Computed values

r2SCAN+D4 gives GeAsSe (P222₁) a ρ_calc of 4.76 g cm⁻³ and an energy above the lowest-energy combination of other phases of 6 meV atom⁻¹. Experimentally, GeAsSe (Pnna) has a density of 5.03 g/cm³ (X-ray density, X-ray diffraction).
DFT (r2SCAN) predicts that K₄Au₅Sn (Cm) has a ρ_calc of 7.31 g cm⁻³, a cohesive energy per atom of 2.73 eV per atom and a D(EF) of 0.29 per eV per atom.
r2SCAN+rVV10 gives CsRbCr₂Br₆ (P4/mmm) a ρ_calc of 4.58 g cm⁻³, an energy above the lowest-energy combination of other phases of 3 meV atom⁻¹, a cohesive energy per atom of 3.24 eV per atom and a D(EF) of 0.17 per eV per atom.
r2SCAN+U gives FeAsO₄ (Cmmm) a ρ_calc of 5.46 g cm⁻³. When FeAsO4 (monoclinic, P21/c) is measured, the density is 4.32 g/cm³ (single crystal, specific gravity).
r2SCAN+U gives YSbO₃ (R3̄) a ρ_calc of 4.52 g cm⁻³ and an energy above the lowest-energy combination of other phases of 144 meV atom⁻¹.
DFT (PBE) gives EuRe₄Si₂ (Cmmm) a ρ_calc of 13.17 g cm⁻³, an energy above the lowest-energy combination of other phases of -33 meV atom⁻¹, a cohesive energy per atom of 6.39 eV per atom and a D(EF) of 0.80 per eV per atom.
DFT (r2SCAN) predicts that PdIn2S4 (I4/m) has a ρ_calc of 4.67 g cm⁻³, an energy above the lowest-energy combination of other phases of 38 meV atom⁻¹ and a cohesive energy per atom of 3.60 eV per atom.
DFT (PBE) gives U₃B₁₆ (Amm2) a ρ_calc of 7.60 g cm⁻³, an energy above the lowest-energy combination of other phases of 126 meV atom⁻¹, a cohesive energy per atom of 6.56 eV per atom and a D(EF) of 0.46 per eV per atom.
r2SCAN+U predicts that KFe₄Pa₃O₁₂ (Amm2) has a ρ_calc of 6.52 g cm⁻³ and an energy above the lowest-energy combination of other phases of 39 meV atom⁻¹.
rev-vdW-DF2 gives KTl₂AuO₂ (Pnnm) a ρ_calc of 8.05 g cm⁻³ and an energy above the lowest-energy combination of other phases of 68 meV atom⁻¹.
DFT (r2SCAN) predicts that PbZrF₆ (Cmme) has a ρ_calc of 6.07 g cm⁻³, an energy above the lowest-energy combination of other phases of -17 meV atom⁻¹ and a cohesive energy per atom of 5.25 eV per atom. In the lab, it shows a density of 5.9 g/cm³.
DFT (r2SCAN) predicts that BaMn₂P₂ (P3̄m1) has a ρ_calc of 4.48 g cm⁻³ and a cohesive energy per atom of 4.00 eV per atom.
DFT (r2SCAN) gives Ag₃VO₄ (I4̄2d) a ρ_calc of 6.48 g cm⁻³, an energy above the lowest-energy combination of other phases of 76 meV atom⁻¹ and a cohesive energy per atom of 4.27 eV per atom.
DFT (PBE) gives CsNb(PO₄)₂ (C2/m) a ρ_calc of 3.22 g cm⁻³, an energy above the lowest-energy combination of other phases of -26 meV atom⁻¹ and a cohesive energy per atom of 5.72 eV per atom.
r2SCAN+rVV10 predicts that RhTeCl (P3m1) has a ρ_calc of 6.31 g cm⁻³, an energy above the lowest-energy combination of other phases of -35 meV atom⁻¹ and a cohesive energy per atom of 3.91 eV per atom.
r2SCAN+rVV10 gives TiVO₃ (R3c) a ρ_calc of 4.81 g cm⁻³, an energy above the lowest-energy combination of other phases of -32 meV atom⁻¹ and a cohesive energy per atom of 6.72 eV per atom.